When Sc3ZrCu4 (No. 123) is calculated with DFT (r2SCAN), the modulus of rigidity is 41.3 GPa, the Young's modulus is 109 GPa, the negative ratio of transverse to axial strain is 0.32, the ρ is 5.85 g/cm3, the bulk modulus of elasticity is 102 GPa and the A_U is 0.14.
We ran DFT (r2SCAN) on ScZrRuZn (No. 99) and found that its average Bader volume of Sc is 11.1 Å^3, its average Bader volume of Zr is 14.5 Å^3, its average Bader volume of Ru is 24.0 Å^3 and its average Bader volume of Zn is 21.4 Å^3.